DFT results

Task: estimate the LDA on rescaled PBEsol geometries result for the close-packed B-type step (triangular microfacet) on the (111) surface of rhodium (space group Fm-3m) (unreconstructed, one layer high, from the vicinal (331) surface with terraces 5.4 Å wide) (remark: the same calculation in r2SCAN+rVV10 missed its lab check).
Answer: energy to form one repeat length of step edge 569 meV and step energy per unit length 214.2 meV/Å

Task: estimate the ωB97M-V//ωB97X-D3(BJ) result for loss of Cl⁻ from gaseous YCl2I⁻ to give YClI (remark: not checked against measurements).
Answer: energy change on dissociation at 0 K 3.36 eV

Q: What does r2SCAN molecular dynamics give for the recoil ejection of Si from the surface of Si0.5Ge0.5(100)-p(2×2) (clean, buckled dimers) (kick 25° from the outward normal at a random open azimuth to the Si atom, which has 3 Si-Ge bonds to the surface and lies 0.88 Å below the highest atom, 1.22 nm² cell at 0 K, one trajectory after a recoil of 6.818 eV)?
A: The vertical rise Δz of Si at 93.01 fs is 3.56 Å and the vertical rise Δz of Si at 118.68 fs is 4.03 Å.

Task: estimate the HSE06 (partly with r2SCAN force constants) + T-matrix and Boltzmann transport result for interstitial B (B_i) in zincblende indium phosphide (space group F-43m) (charge +1, no free-carrier scattering, 1e20 defects/cm³) (remark: the same calculation in r2SCAN missed its lab check on dopants that give free carriers; the defect's scattering is probably a little low).
Answer: κL (300 K, massless defect, IFC perturbation only) 22.2 W/m·K

Q: What does scalar-relativistic LDA give for an isolated neutral He–Sr atom pair (lowest electronic state found, relative to the separate atoms) (remark: not checked against measurements)?
A: The two-body interaction energy at 0.3 Å separation is 682.1 eV, the two-body interaction energy at 0.35 Å separation is 493.7 eV, the two-body interaction energy at 0.4 Å separation is 366.7 eV, the two-body interaction energy at 0.45 Å separation is 275.6 eV, the two-body interaction energy at 0.5 Å separation is 208.9 eV and the two-body interaction energy at 0.6 Å separation is 124.0 eV.

Q: What does LAK ΔSCF on r2SCAN geometries give for an O atom (of a hydroxyl; neighbours Zn at 1.95 Å (which has 4 O), In at 2.11 Å (6 O), In at 2.41 Å (6 O); H at 0.979 Å; 0.98 Å from the defect) at interstitial H (charge +1; as a hydroxyl; nearest metals Zn at 2.3 Å, Zn at 2.5 Å, In at 2.5 Å, In at 2.6 Å and In at 2.8 Å) in a-InGaZnO4 (remark: a learned potential made the glass; without the cell's charged background, about 0.2 eV higher per unit of positive charge)?
A: The O 1s chemical shift in binding energy, referenced to the average of all O sites in the defect-free film is 1.15 eV.

Task: estimate the scalar-relativistic LDA result for an isolated neutral Ar–W atom pair (lowest electronic state found, relative to the separate atoms) (remark: not checked against measurements).
Answer: two-body interaction energy at 0.3 Å separation 7701.7 eV, two-body interaction energy at 0.35 Å separation 5144.0 eV, two-body interaction energy at 0.4 Å separation 3548.4 eV, two-body interaction energy at 0.45 Å separation 2491.6 eV, two-body interaction energy at 0.5 Å separation 1785.3 eV and two-body interaction energy at 0.6 Å separation 983.0 eV

Q: What does r²SCAN give for an O atom (neighbours Ga at 1.89 Å (which has 4 O), Zn at 1.95 Å (4 O), Zn at 1.99 Å (4 O); 2.45 Å from the defect) with the most spin in its sphere at interstitial H (charge 0; as H on metal; nearest metals Zn at 1.6 Å, Ga at 2.6 Å, Zn at 3.2 Å, Ga at 3.4 Å and In at 3.4 Å) in In-Ga-Zn oxide (amorphous, 1:2:1 metal atomic ratio) (remark: a learned potential made the glass; the structure isn't a minimum in HSE06; this form is never the stable one in HSE06)?
A: The ¹⁷O Fermi contact term is -69.0 MHz, the principal ¹⁷O HFCC (smallest in magnitude) is -23.0 MHz, the intermediate-magnitude principal component of the oxygen-17 hyperfine interaction is -24.0 MHz and the largest-magnitude principal value of the ¹⁷O hyperfine tensor is -159 MHz.

Q: What does transition-state theory on HSE06-D3(BJ)//r2SCAN+rVV10 give for the reaction O-H* + Hf(NMe2)4 → O-Hf(NMe2)3* + HNMe2 (Hf(NMe2)4 = tetrakis(dimethylamido)hafnium) at a full inhibitor layer of methanesulfonic acid (bound by MeSO3H + OH* → CH3SO3* + H2O; 4.2 per nm²) on a-HfO2 (6.7 OH/nm²) (1.19 nm² cell, gas at 10 Pa) (remark: not checked against measurements; a surface atom is drawn up, over an unknown barrier; from a constrained structure, not a true saddle; one patch of a glass that a learned potential made; the top may be a constrained point on the way into the layer; with estimated vibrations)?
A: The Arrhenius parameter Ea for the rate constant from the adsorbed state at 250 °C is 1.23 eV, the log10 of the forward rate constant from the adsorbed state (s⁻¹) at 250 °C is 1.3 and the decadic logarithm of the reaction probability per incident molecule at 250 °C is -16.3.

Q: What does ωB97M(2)//PBE0-D3(BJ) give for the gas-phase reaction GaCl2Br → GaCl2 + Br (remark: not checked against measurements)?
A: The BDE at 298 K is 348.2 kJ mol⁻¹.

Q: What does HSE06 give for an interstitial H atom near the interface of a Si3N4 layer on Si(001) (8.5 Å into the Si from interface 1, bonded to 2 Si at charge +1, bonded to 1 Si at charge -1) (remark: one site in one model; a metastable level; this method missed its lab check)?
A: The unrelaxed charge transition level (0 → +1, initial-state geometry) with respect to the valence band top of Si is 0.86 eV, the relaxation energy after the vertical transition from charge 0 to +1 is 0.10 eV and the offset ΔQ of the potential energy minima in the configuration coordinate diagram, +1/0 is 1.0 amu^½ Å.

Task: estimate the r²SCAN result for a near-interface Ge vacancy in a pseudomorphic Si0.75Ge0.25/Si(001) heterostructure (3.4 Å into the Si0.75Ge0.25 from interface 1, at a site bonded to 2 Ge + 2 Si) (remark: one site in one model; includes a wider rearrangement of the stack; the same calculation in HSE06 missed its lab check).
Answer: effective electron correlation energy, U_eff, of the defect in charge state +1 -0.11 eV, effective electron correlation energy, U_eff, of the defect in charge state 0 0.61 eV and effective electron correlation energy, U_eff, of the defect in charge state -1 0.19 eV

Task: estimate the PBEsol ΔSCF on HSE06 geometries result for a Zr atom (bonded to 6 O at 2.00 to 2.30 Å; 2.5 Å from the defect's centre; 5.0 Å into the amorphous ZrO2 from the interface) at an O vacancy (charge +2; 3.1 Å into the amorphous ZrO2 from the interface) in a stack of amorphous ZrO2 on amorphous Al2O3 (remark: atoms' shifts narrowly missed their lab check; one small model of the interface; includes a wider rearrangement of the stack).
Answer: ΔBE(Zr 3d) vs. the interior mean of defect-free amorphous ZrO2 0.24 eV, initial-state term of the Zr 3d XPS chemical shift, measured from the mean peak position within the amorphous ZrO2 layer of the model without the defect 0.23 eV and screening contribution to the Zr 3d binding-energy shift with respect to the average inside the a-ZrO2 without the defect 0.01 eV

Task: estimate the PBE0-D3(BJ) on r2SCAN+rVV10 geometries result for the reaction Si-N + HCl → Si-Cl + H-N of one molecule with one Si-N bond in non-crystalline SiOCN with 11 atom % H (represented by Si40O40N18C10H14) (at one 1.72 Å bond picked as typical, with the attacked Si bonded to 2 O and 2 N, and the leaving N to 3 Si at angles of 122° and 127° to the bond) (remark: the same calculation in r2SCAN+rVV10 missed its lab check on reaction energies; the glass is a bond-switching model; the attacked bond doesn't fully break).
Answer: ΔEr with respect to the isolated gas molecule and the empty glass host (exothermic if < 0) 1.24 eV

Task: estimate the transition-state theory on rev-vdW-DF2//r2SCAN+rVV10 (no better than guessing on published processes) result for the initial uptake of HfCl4 after the inhibitor acetic acid (100 Pa; a layer with a one-molecule gap in each cell wherever it stays) on bare W(110) versus amorphous Si3N4 with 4.3 NH2 and 4.3 NH per nm² (precursor at 10 Pa) (remark: this method missed its lab check on sticking probabilities; first steps on ideal surfaces, not a film's selectivity; one patch of a glass that a learned potential made; the limits are for a further step that takes 1 s or no time; the slab has a lower form; this approach missed its lab check on selectivity; uptake on Si3N4 may be too high; uptake on W(110) may be too low).
Answer: lower limit of log10 of the uptake-rate ratio W(110)/Si3N4 at 150 °C -28.2, lower limit of log10 of the uptake-rate ratio W(110)/Si3N4 at 250 °C -26.3, lower limit of log10 of the uptake-rate ratio W(110)/Si3N4 at 350 °C -24.9, upper bound for the uptake rate on W(110) relative to that on Si3N4, as log10, at 150 °C -18.7, upper bound for the uptake rate on W(110) relative to that on Si3N4, as log10, at 250 °C -14.5 and upper bound for the uptake rate on W(110) relative to that on Si3N4, as log10, at 350 °C -12.4

Q: What does ωB97M-V//ωB97X-D3(BJ) give for the gas-phase dissociative electron attachment e⁻ + BH2(NHMe) → BH2⁻ + NHMe (remark: not checked against measurements; a ground state's spin is unsure)?
A: The 0 K thermochemical threshold energy is 5.64 eV.

Q: What does scalar-relativistic r2SCAN give for an isolated neutral Sb–Te atom pair (lowest electronic state found, spin-unrestricted)?
A: The Nα − Nβ at R = 0.35 Å is 1, the Nα − Nβ at R = 0.4 Å is 1, the Nα − Nβ at R = 0.45 Å is 1, the Nα − Nβ at R = 0.5 Å is 1, the Nα − Nβ at R = 0.6 Å is 1 and the Nα − Nβ at R = 0.7 Å is 5.

Task: estimate the RPBE ΔSCF on r2SCAN+rVV10 geometries result for an O atom (bonded to C and Si; one of 4 alike) of gaseous tetramethoxysilane (Si(OMe)4) (isolated molecule).
Answer: O 1s core ionization energy (vacuum-level reference, calibrated using one measured peak) 537.89 eV and O 1s binding energy shift relative to O bonded to 2 H in gas-phase H2O -2.01 eV

Q: What does transition-state theory on HSE06-D3(BJ)//r2SCAN+rVV10 give for the reaction SiH4(g) → SiH3* + H* (dissociative adsorption) at the two atoms of one dimer (bare Si and bare Si) on clean Si(001)-(2×1) with one subsurface P atom just below the reaction site (2.36 nm² cell) (remark: r2SCAN+rVV10 missed its lab check on barriers; its electronic state is in doubt)?
A: The log10 of the number of barrier crossings per second per free site from the gas at 1 Torr, 400 °C is 4.2, the log10 of the number of barrier crossings per second per free site from the gas at 1 Torr, 600 °C is 3.9, the log10 of the number of barrier crossings per second per free site from the gas at 1 Torr, 800 °C is 3.8, the log10 of the number of barrier crossings per second per free site from the gas at 1 Torr, 1000 °C is 3.7, the log10 of the rate coefficient in s⁻¹ for crossing the barrier out of the adsorbed state at 400 °C is 10.3 and the log10 of the rate coefficient in s⁻¹ for crossing the barrier out of the adsorbed state at 600 °C is 10.6.

Task: estimate the r2SCAN+rVV10 result for one H2 molecule on free-standing graphene with a divacancy (remark: r2SCAN+rVV10 missed its lab check on the few such cases measured; bonds of the sheet break open; one such state, which may not be the lowest).
Answer: energy relative to the free gas (dissociated and chemisorbed) -2.47 eV

Task: estimate the r2SCAN-D4//ωB97X-D3(BJ) result for the gas-phase dissociative ionization e⁻ + InMe2Ph → InMe2 + Ph⁺ + 2 e⁻ (remark: not checked against measurements).
Answer: 0 K thermochemical threshold energy 11.11 eV

Q: What does harmonic transition-state theory on RPBE//rev-vdW-DF2 give for MoN(CO)* dissociation to Mo(CO)* + N* at the (110) surface of molybdenum?
A: The log10(kf/s⁻¹) at 200 °C is 5.7, the log10(kf/s⁻¹) at 300 °C is 6.9, the log10(kf/s⁻¹) at 400 °C is 7.8 and the log10 of the reverse rate constant in s⁻¹ at 300 °C, per site at unit coverages is 10.9.

Q: What does r2SCAN+rVV10 give for the reaction O-H* + SiHCl3 → O-SiHCl2* + HCl on methylated amorphous SiO2 with 2.8 × 10¹⁴ Si-CH3/cm² and 1.4 × 10¹⁴ OH/cm² (SiOCH model) (1.45 nm² cell) (remark: this method missed its lab check on barriers; a higher saddle may lie on the way; one patch of a glass that a learned potential made; the slab may have a lower form)?
A: The activation energy Ea referenced to the adsorbed state is 0.91 eV and the transition-state level, with the zero of energy at the separated reactants is 0.42 eV.

Q: What does ωB97M-V//ωB97X-D3(BJ) give for the gas-phase dissociation GaMe(NHMe)⁺ → GaMe + NHMe⁺ (rearranged) (remark: not checked against measurements)?
A: The energy change on dissociation at 0 K is 1.54 eV.

Task: estimate the rev-vdW-DF2 result for an ordered monolayer of the carboxylic acid C11H5F17O2 (R-COOH → RCOO* + ½ H2, R = 1H,1H,2H,2H-perfluorodecyl) on bare TiN(100) (2.8 molecules per nm², 1 per cell) (remark: this kind of calculation missed its lab check; such tilts were far too large).
Answer: tail tilt angle θ from the surface normal 48 deg

Task: estimate the r²SCAN result for an O atom (bonded to 3 Ga; 3.43 Å from the defect) at an O vacancy (charge 0; the missing O was bonded to 3 Ga; nearest metals Ga at 1.5 Å, Ga at 1.7 Å, Ga at 2.0 Å, Ga at 2.8 Å and Ga at 3.1 Å) in amorphous Ga2O3 (remark: not checked against measurements; a learned potential made the glass; with the core hole its sign may differ).
Answer: initial-state contribution to the O 1s binding energy shift from the average over O atoms in the defect-free film 0.70 eV and initial-state ΔBE(O 1s) vs. the same atom without the defect 0.29 eV

Q: What does r2SCAN+rVV10//rev-vdW-DF2 give for the reaction CHC(C)CHCHC* → CHCHC* + CHCC* on Si-terminated NiSi2(111) (remark: not checked against measurements; the surface itself rearranges)?
A: The energy of reaction with all species adsorbed separately is 0.50 eV.

Q: What does DD-r2SCAN give for Si-site Nb (NbSi) in β-silicon nitride (net spin 1 μB at charge 0 and 2 μB at charge -1)?
A: The trap level Et − Ev (0/−) is 4.39 eV and the trap depth Ec − Et (0/−) is 2.56 eV.

Q: What does HSE06 at r2SCAN's lattice give for interstitial H neighboring Hf-site Y (H_i–Y_Hf) in ordered Hf0.5Zr0.5O2 (space group Pc) (polar orthorhombic phase, Hf and Zr in alternate (001) planes, charge 0, C1 symmetry)?
A: The H-O bond distance at the defect site is 0.969 Å and the H···O distance from the defect H atom to the nearest acceptor it points toward is 1.974 Å.

Q: What does RPBE-D3//r2SCAN+rVV10 give for CF2/Si(100)-(2×1) with NH2 and H on opposite ends of each dimer and every NH2 on the same side of the row (coverage 0.85 per nm², intact) (remark: not checked against measurements; at best metastable, as a reacted form is lower in r2SCAN+rVV10)?
A: The adsorption energy (negative if bound) is -0.46 eV.

Task: estimate the r2SCAN+rVV10//rev-vdW-DF2 result for CH3CH2C(ads) → CH3CHC(ads) + H(ads) on CoSi(100) with mixed Co/Si termination (remark: the same calculation in rev-vdW-DF2 missed its lab check; the slab's lower magnetic state isn't used).
Answer: energy barrier for the surface reaction from the adsorbed initial state 0.77 eV

Task: estimate the G0W0 from r2SCAN + r2SCAN+rVV10 relaxation energies result for interstitial C (C_i) in α-arsenic triselenide (remark: a lower state may be missing; not converged with the cell's size; not checked against measurements).
Answer: trap level Et − Ev (2+/0) 0.49 eV, trap level Et − Ev (0/−) 1.30 eV and trap level Et − Ev (−/2−) 1.54 eV